Calculated properties

| crystal | case | method | remark | result |
|---|---|---|---|---|
| reaction HCl* + O* → OH* + Cl* on Ni/Si-terminated NiSi(111) precovered with 10.4 O per nm² | lateral cell area: 1.16 nm² | optB88-vdW//rev-vdW-DF2 | not checked against measurements; the surface itself rearranges; the layer rearranges into a lower form than its reference; an adsorbed state may be short-lived; the layer has a lower arrangement that the search missed; the search may have missed a lower arrangement of the layer; may include a further rebuilding of the surface | energy of reaction with all species adsorbed separately -0.70 eV |
| elementary step CCCCC* + * → CCC* + C2* on Ir(111) | - | optB88-vdW//rev-vdW-DF2 | not checked against measurements | energy of reaction with all species adsorbed separately 0.57 eV |
| the reaction AlH(CH3)2* → Al(CH3)2* + H* on Al/Rh-terminated RhAl(110) | - | r2SCAN+rVV10//rev-vdW-DF2 | this method puts whole depositions too far uphill; a bond is so stretched that an adsorbate may be little more than its pieces | energy of reaction with all species adsorbed separately -0.07 eV |
| N₂H₄* → NH₂NH* + H* on Rh(211) | - | RPBE//rev-vdW-DF2 | not checked against measurements | energy of reaction with all species adsorbed separately -0.22 eV |
| MoOCl₂* decomposition to MoCl₂* + O* over Mo/N-terminated β-Mo₂N(001) | - | optB88-vdW//rev-vdW-DF2 | this method puts whole depositions too far uphill | energy of reaction with all species adsorbed separately 0.38 eV |
| the reaction Co(CO)3(NO)* → Co(CO)3* + NO* on Si-terminated CoSi2(111) | - | r2SCAN+rVV10//rev-vdW-DF2 | this method puts whole depositions too far uphill | energy of reaction with all species adsorbed separately -1.46 eV |
| loss of one H atom from adsorbed SiH₂I to the surface, forming SiHI* and H*, on Si-terminated NiSi₂(111) | - | rev-vdW-DF2 | not checked against measurements | energy of reaction with all species adsorbed separately 0.10 eV |
| methylated amorphous SiO2 (a model of SiOCH), with 2.8 Si-CH3 and 1.4 OH per nm², carrying the product of O-H* + Ru(tmm)(CO)3 → O-Ru(CO)3(tmm·H)* | reaction Ru(CO)3(tmm·H)* + H2 → Ru(CO)2(tmm·H)(H2)* + CO, slab cell with a surface area of 1.45 nm² | rev-vdW-DF2//r2SCAN+rVV10 | not checked against measurements; one patch of a glass that a learned potential made; the precursor's own reaction is doubtful; the slab may have a lower form | reaction energy before product desorption, relative to the separated reactants 1.00 eV; ΔE, separated reactants → separated products 1.16 eV; E_des of the gaseous product 0.15 eV |
| reaction chain-C6* → CCCC* + C2* on Al-terminated θ-CuAl2(001) | chain-C6: a chain of bare carbon atoms | rev-vdW-DF2 | not checked against measurements | energy of reaction with all species adsorbed separately 0.26 eV |
| Si(100)-(2×1):H with one H on each dimer atom | etch step H(g) → H (on its neighbour Si), with none of the surface's bonds parted (the first reaction of H• near the Si-Si back bond of (*Si)2SiH2; once the site has reacted with 1 H2), A = 1.18 nm² per surface cell | r2SCAN+rVV10 | not checked against measurements | reaction energy referenced to the separated reactants -0.81 eV |
| the reaction CCCHCC* → CCCCC* + H* on Al/Co-terminated CoAl(110) | - | r2SCAN+rVV10//rev-vdW-DF2 | not checked against measurements; the slab's lower magnetic state isn't used | energy of reaction with all species adsorbed separately 0.72 eV |
| reaction Ti(CH3CH(CH3)O)(NH)* → Ti(CH3CH(CH3)OH)N* on N/Ti-terminated TiN(100) | - | rev-vdW-DF2 | this method puts whole depositions too far uphill | energy of reaction with all species adsorbed separately 1.99 eV |
| N₂* → 2 N* on NH-precovered Mo(110) (12.5 NH/nm²) | lateral cell area: 1.12 nm² | RPBE//rev-vdW-DF2 | not checked against measurements | energy of reaction with all species adsorbed separately -1.12 eV |
| ZrO₂ with an amorphous structure | reaction Zr-O + HCl → Zr-Cl + H-O of one molecule with one Zr-O bond, at a typical 2.02 Å bond making Zr–O–Zr angles of 107° and 145°, target Zr bonded to 7 O, leaving O to 3 Zr | r2SCAN+rVV10 | this method missed its lab check on reaction energies; a learned potential made the glass; other bonds change too; the search is unsure in glasses with a metal; the molecule falls apart with no barrier; the attacked bond doesn't fully break | reaction energy ΔE referenced to the isolated molecule and the bare glass, negative if favorable 0.96 eV |
| clean m-HfO₂(-111) | ligand transfer O* + CCl4 → O-CCl3* + Cl*, which hands Cl to a top Hf atom (originally bonded to 6 O), A = 1.31 nm² per surface cell | r2SCAN+rVV10 | not checked against measurements; the ligand ends on another atom | reaction energy referenced to the separated reactants -3.32 eV |
| elementary step C₂H₅* + * → CH₃* + CH₂* on Ni(111) | - | rev-vdW-DF2 | not checked against measurements | energy of reaction with all species adsorbed separately 0.04 eV |
| the reaction Ti(CH3CH(CH2)CH3)I3* → TiI3* + CH3CH(CH2)CH3* on Al-terminated Al3Ti(110) | - | rev-vdW-DF2 | this method puts whole depositions too far uphill | energy of reaction with all species adsorbed separately -0.05 eV |
| dissociation of H from adsorbed BHOC(CF₃)(CHC(CF₃)(O)), leaving BOC(CF₃)(CHC(CF₃)(O))* with H* also adsorbed, at Ru(0001) | - | RPBE//rev-vdW-DF2 | not checked against measurements | energy of reaction with all species adsorbed separately 0.04 eV |
| the reaction CH3CC* → CH2CC* + H* on Al-terminated RuAl(100) | - | optB88-vdW//rev-vdW-DF2 | not checked against measurements | energy of reaction with all species adsorbed separately 0.14 eV |
| amorphous SiOCN with 11% H (modelled as Si40O40N18C10H14) | reaction Si-C + H2O → Si-OH + H-C of one molecule with one Si-C bond, at one 1.98 Å bond picked for a low transition state, with the attacked Si bonded to 3 O and 1 C, and the leaving C to 2 H and 2 Si at angles of 101°, 102° and 140° to the bond | r2SCAN on r2SCAN+rVV10 geometries | the same calculation in r2SCAN+rVV10 missed its lab check on reaction energies; the glass is a bond-switching model | reaction energy ΔE referenced to the isolated molecule and the bare glass, negative if favorable -2.96 eV |
| the reaction AlH(CH3)2Cl* → AlH(CH3)Cl* + CH3* on Al-terminated Al3Ta(110) | - | r2SCAN+rVV10//rev-vdW-DF2 | this method puts whole depositions too far uphill | energy of reaction with all species adsorbed separately -0.40 eV |
| bare C54-TiSi2(001) | reaction Hf(NMe2)4 → Hf(NMe2)3* + NMe2* (Hf(NMe2)4 = tetrakis(dimethylamido)hafnium) at a full inhibitor layer of bis(dimethylamino)dimethylsilane (bound by SiMe2(NMe2)2 → SiC4H12N* + C2H6N*; 1.3 per nm²), 1.57 nm² cell | optB88-vdW//r2SCAN+rVV10 | not checked against measurements; a product has no bond to the surface, and might desorb; the inhibitors move aside, over an unknown barrier; the slab has a lower form | reaction energy before product desorption, relative to the separated reactants 1.66 eV |
| bare germanium (001) wafer surface, 2×1 reconstructed | reaction Sb (second layer) + Ge (top layer) → Sb (top layer) + Ge (second layer) (direct exchange between the top two layers; the two bonded atoms swap places directly, with no adatom or vacancy to help), lateral cell area of 2.56 nm² | RPBE//r2SCAN+rVV10 | not checked against measurements; a bare dimer is flat rather than buckled in some state; the reference surface relaxed to a lower form | reaction energy ΔE -0.51 eV |
| clean W(110) surface | reaction HfI4 → HfI4* (between the inhibitors) at a full inhibitor layer of pyridine (bound by pyridine → C5H4N* + ½ H2; 4.7 per nm²), less one molecule per cell,, slab cell with a surface area of 1.48 nm² | rev-vdW-DF2//r2SCAN+rVV10 | not checked against measurements; the inhibitors move aside, over an unknown barrier | reaction energy before product desorption, relative to the separated reactants -1.89 eV |
| reaction CH3CHC* → CH2CHC* + H* on Si-terminated ZrSi2(021) (axes c < a < b) | - | r2SCAN+rVV10//rev-vdW-DF2 | not checked against measurements | energy of reaction with all species adsorbed separately -0.44 eV |
| reaction Ni(tmeda)* → Ni(CH3N(CH2)CH2CH2N(CH3)CH3)* + H* on Al/Ni-terminated NiAl(110) | tmeda: tetramethylethylenediamine | optB88-vdW//rev-vdW-DF2 | this method puts whole depositions too far uphill | energy of reaction with all species adsorbed separately 0.46 eV |
| SrTiO₃ with an amorphous structure | reaction Sr-O + H2O → Sr-OH + H-O of one molecule with one Sr-O bond, a single bond of length 2.63 Å selected for low TS energy, target Sr bound to 7 O, departing O bound to 1 Ti plus 3 Sr at 90°, 118° and 145° from the bond | r2SCAN on r2SCAN+rVV10 geometries | the same calculation in r2SCAN+rVV10 missed its lab check on reaction energies; a learned potential made the glass; other bonds change too; the search is unsure in glasses with a metal; the attacked bond doesn't fully break | reaction energy ΔE referenced to the isolated molecule and the bare glass, negative if favorable -0.93 eV |
| Co(0001) surface reaction step CoCl₂(s) + Si(CH₃)₃(s) → CoCl(s) + SiCl(CH₃)₃(s), with (s) denoting an adsorbed surface species | - | r2SCAN+rVV10//rev-vdW-DF2 | this method puts whole depositions too far uphill | energy of reaction with all species adsorbed separately 0.84 eV |
| amorphous SiCN:H with a hydrogen content of 39 at.% (simulation cell Si₃₆N₂₂C₂₈H₅₄) | reaction Si-H + CH3OH → Si-OCH3 + H2 of one molecule with one Si-H bond, r(Si–H) = 1.5 Å, one bond selected for low ETS, attacked Si CN = 2 (H) + 1 (N) + 1 (C), leaving H CN = 1 (Si) | rev-vdW-DF2 on r2SCAN+rVV10 geometries | the same calculation in r2SCAN+rVV10 missed its lab check on reaction energies; the glass is a bond-switching model | net reaction energy (zero at infinitely separated molecule and glass, byproduct evolved as free gas, exothermic negative) -1.06 eV |
| decomposition of adsorbed SiI₂OC(CH₃)(CHC(CH₃)(O)) to adsorbed SiIOC(CH₃)(CHC(CH₃)(O)) and adsorbed I on the Ru/Si-terminated (110) face of RuSi in the CsCl structure | - | RPBE//rev-vdW-DF2 | not checked against measurements | energy of reaction with all species adsorbed separately -0.11 eV |
| HfSiO₄ with an amorphous structure | reaction Hf-O + HCl → Hf-Cl + H-O of one molecule with one Hf-O bond, at one 1.99 Å bond in a linkage with Hf–O–Si angle 109°, chosen for a low saddle-point energy, nearest neighbours 5 O for the attacked Hf and 1 Si plus 1 Hf for the leaving O | r2SCAN+rVV10 | this method missed its lab check on reaction energies; a learned potential made the glass; other bonds change too; the search is unsure in glasses with a metal; the attacked bond doesn't fully break | reaction energy ΔE referenced to the isolated molecule and the bare glass, negative if favorable -0.83 eV |
| loss of one I atom from adsorbed SiI₂CH₃ to the surface, forming SiICH₃* and I*, on Si-terminated NbSi₂(10-12) | - | optB88-vdW//rev-vdW-DF2 | not checked against measurements | energy of reaction with all species adsorbed separately -0.43 eV |